First-principles data

| compound | symmetry | case | method | remark | result |
|---|---|---|---|---|---|
| 4H-SiC | P63mc | Ga on Si's site next to interstitial C, in its lowest form at each charge | HSE06 | its two charges lie on unlike sites or axes; not checked against measurements | transition level above valence band (+1/0) 1.54 eV; pressure coefficient of the transition level's height above the valence band (+1/0) 0 meV/GPa; pressure coefficient of the transition level's depth below the conduction band (+1/0) 3 meV/GPa |
| Sn adatom on a freestanding 1T-phase PtSe2 monolayer | - | - | r2SCAN+rVV10 | such values missed their lab check | transition level above valence band (+2/+1) -0.14 eV; transition level below conduction band (+2/+1) 1.71 eV; transition level relative to the vacuum level (+2/+1) -6.09 eV; transition level above valence band (+1/0) 0.46 eV; transition level below conduction band (+1/0) 1.11 eV; transition level relative to the vacuum level (+1/0) -5.49 eV |
| 3C-GaP | - | point defect I_P | DD-RSH-CAM | a charge may not be stable | transition level above valence band (+2/+1) 1.77 eV; transition level below conduction band (+2/+1) 0.54 eV; transition level above valence band (+1/0) 1.83 eV; transition level below conduction band (+1/0) 0.48 eV |
| Sn_i in Si-rich a-SiN:H with 13 at.% H | - | averaged over the lowest-energy site in each cell | r2SCAN | not checked against measurements; the glass is a bond-switching model | transition level above valence band (+2/0) 0.49 eV |
| MgAl2O4 spinel | Fd-3m | Nb on Mg's site | DD-RSH-CAM | less sure for a partly filled d or f shell; the host's gap may be too wide | transition level above valence band (+3/+2) 4.20 eV; transition level below conduction band (+3/+2) 5.04 eV; transition level above valence band (+2/+1) 4.97 eV; transition level below conduction band (+2/+1) 4.26 eV; transition level above valence band (+1/0) 7.52 eV; transition level below conduction band (+1/0) 1.71 eV |
| Dy2O3 | Ia-3 | interstitial Ag | DD-RSH-CAM | a lower state may be missing; the carriers may be the host's own; less sure for a partly filled d or f shell; the host's gap may be too wide; this method missed its lab check | transition level above valence band (+2/+1) 1.53 eV; transition level below conduction band (+2/+1) 5.20 eV |
| monoclinic HfO2 | P21/c | N on O's site next to Sn on Hf's site, in its lowest form at each charge | r2SCAN | its two charges lie on unlike sites or axes; not checked against measurements | transition level above valence band (+1/-1) 0.91 eV; pressure coefficient of the transition level's height above the valence band (+1/-1) 6 meV/GPa; pressure coefficient of the transition level's depth below the conduction band (+1/-1) 0 meV/GPa |
| zinc-blende CdTe | F-43m | vacancy of Cd next to a vacancy of Cd, in its lowest form at each charge | r2SCAN | the pair may not be bound; not checked against measurements | transition level above valence band (-2/-3) 0.95 eV; pressure coefficient of the transition level's height above the valence band (-2/-3) -79 meV/GPa; pressure coefficient of the transition level's depth below the conduction band (-2/-3) 159 meV/GPa |
| BiSbTe3 | P2/m | point defect P_i, chemically ordered alloy | HSE06 | an unsure finite-size correction; a lower state may be missing; spin-orbit coupling matters here, and is left out; a charge may not be stable; this method missed its lab check | transition level above valence band (+3/-1) 0.29 eV; transition level below conduction band (+3/-1) 0.35 eV |
| wurtzite AlN | - | nearest-neighbor V_N–Hf_Al pair, total magnetic moment 1 μB for q = +1 and 2 μB for q = 0 | HSE06 | - | transition level above valence band (+1/0) 3.35 eV; transition level below conduction band (+1/0) 2.25 eV |
| zircon (ZrSiO4) | - | point defect As_i | DD-RSH-CAM | a lower state may be missing; a charge may not be stable; the carriers may be the host's own; this method missed its lab check | transition level above valence band (-3/-4) 7.81 eV; transition level below conduction band (-3/-4) 0.19 eV |
| rutile tin dioxide | P42/mnm | Re substitutional on Sn, N↑ − N↓ equivalent to 2 μB at q = +1 and 3 μB at q = 0 | HISS | this method missed its lab check | transition level above valence band (+1/0) 2.84 eV; transition level below conduction band (+1/0) 1.21 eV |
| rhombohedral MoS2 | - | point defect Sc_Mo | r2SCAN+rVV10 with HSE06 band edges | less sure for a partly filled d or f shell; a charge may not be stable; an unsure finite-size correction; this method missed its lab check | transition level above valence band (-2/-3) 1.38 eV; transition level below conduction band (-2/-3) 0.05 eV |
| ordered Hf0.5Zr0.5O2 | Cmmm | point defect Au_i | DD-RSH-CAM | a lower state may be missing; spin-orbit coupling matters here, and is left out; the carriers may be the host's own; less sure for a partly filled d or f shell; this method missed its lab check | transition level above valence band (+3/+1) 2.52 eV; transition level below conduction band (+3/+1) 4.00 eV; transition level above valence band (+1/-1) 4.69 eV; transition level below conduction band (+1/-1) 1.84 eV |
| ordered In0.25Al0.75As | P-43m | point defect Re_In, chemically ordered alloy | r2SCAN with HSE06 band edges | spin-orbit coupling matters here, and is left out; less sure for a partly filled d or f shell | transition level above valence band (+2/+1) 0.31 eV; transition level below conduction band (+2/+1) 1.84 eV; transition level above valence band (+1/0) 0.77 eV; transition level below conduction band (+1/0) 1.38 eV; transition level above valence band (0/-1) 1.90 eV; transition level below conduction band (0/-1) 0.25 eV |
| ordered GeSe0.75S0.25 | P-1 | point defect Zn_i, chemically ordered alloy | r2SCAN+rVV10 with HSE06 band edges | a lower state may be missing | transition level above valence band (+2/0) 0.71 eV; transition level below conduction band (+2/0) 0.75 eV |